Q: What does DFT (r2SCAN) give for a Li2LaTa2O7(001) slab (I4/mmm) (outermost layer a half layer of Li, subsurface O)?
A: The surface energy per unit area is 0.87 J m-2.

Task: estimate the DFT (r2SCAN) result for a CsC2O2(001) slab (C2/m) (outermost layer Cs, subsurface 2 O).
Answer: surface energy per unit area 0.15 J m-2

Q: What does DFT (r2SCAN) give for a CaCu(101) slab (P21/m) (outermost layer Cu, subsurface 4 Ca)?
A: The surface energy per unit area is 0.59 J m-2.

Task: estimate the r²SCAN+rVV10 result for an orthorhombic perovskite cesium calcium iodide(010) slab (outermost layer a half layer of CsI, subsurface I).
Answer: surface energy per unit area 0.33 J m-2